amorphous SiO2 with 4.1 OH per nm², band of the Si-O stretch of OH bonded to Si (the lower in wavenumber of 2 such; one mode per cell) at the reacting site after the step O-H* + SiMe3(NMe2) → O-SiMe2(NMe2)* + CH4, 1.5 nm² cell; r2SCAN+rVV10 (remark: one small patch, and a learned potential made the glass; the product may have lower forms); average bond length for the stretching mode: 1.625 Å